tetragonal HfMgZn₂ (No. 139) by r2SCAN meta-GGA => heat of formation -0.2 eV per atom
Co5Pd3 (P4/mmm) by r2SCAN meta-GGA => ρ_calc 10.18 g/cm^3, E_hull (compound itself excluded from the hull) 10 meV/atom, atomisation energy per atom 4.50 eV per atom
cubic GaGe₁₄Sb (No. 216), start: HSE06 by G0W0 from HSE06 with spin-orbit coupling => classification margin from one-shot GW 0.24 eV, E_inv (G0W0, negative for inverted bands) 0.24 eV, lasting inversion energy from one-shot GW 0.24 eV
Lu3FeCo2C3 (P42/mmc) by r2SCAN meta-GGA => magnetic moment 0.0 Bohr magnetons per atom
triclinic F₁₃Ge₂Sc₂Te (No. 2) by r2SCAN+rVV10 => mean atomic volume 13 Å³ per atom
rhombohedral MgN₂Th (No. 166) by r2SCAN meta-GGA => bulk modulus 133 GPa
tetragonal BeHgTe₂ (No. 84) by r2SCAN+rVV10 => magnetic moment 0.0 Bohr magnetons per atom
orthorhombic Al₂NO₃Y (No. 63) by HSE06 hybrid DFT => computed direct band gap 4.02 eV
tetragonal Ca₂O₄Si (No. 122), (101) face by r2SCAN meta-GGA => surface energy σ 1.0 J/m^2
orthorhombic GeO₆Ti₂ (No. 72) by HSE06 hybrid DFT => computed band gap E_g 5.7 eV
triclinic TaTe₅Y₂ (No. 2) by r2SCAN+rVV10 (remark: the magnetic order is undecided) => maximum atomic magnetic moment μ_max 0.39 μB, μ_0M 0.02 T, Fermi-level spin polarization magnitude 10 %
monoclinic Nb₂O₇Sn (No. 15) by r2SCAN+rVV10 => heat of formation -2.6 eV per atom
hexagonal GeNTi₂ (No. 194), (101̄2) face by r2SCAN meta-GGA => E_vac − E_F 3.6 eV
LaFeSi2 (Cmcm), double counting: fixed, bands: r2scan, kelvin: 600 by r2SCAN+DMFT at 600 K with a fixed double counting, paramagnetic => charge gap of the paramagnetic DMFT solution 0.0 eV, DMFT mass renormalization 1.50, γ_DMFT per f.u. 10.7 mJ/(mol K²), DMFT long-time local moment along one axis in the paramagnetic state, maximum over sites 0.52 μB, maximum DMFT instantaneous local moment √⟨m_z²⟩ 1.79 μB
tetragonal ordered Cs₂Te₀.₅S₀.₅ (No. 123) by r2SCAN meta-GGA => bulk modulus 13 GPa
orthorhombic S₂Ti (No. 62) by r2SCAN meta-GGA => ρ_calc 2.98 g/cm^3, atomisation energy per atom 4.96 eV per atom [experiment: S2Ti (P-3m1): cohesive energy = 4.94 eV per atom (heats of formation); S2Ti (hexagonal, P-3m1): density = 3.22 g/cm³]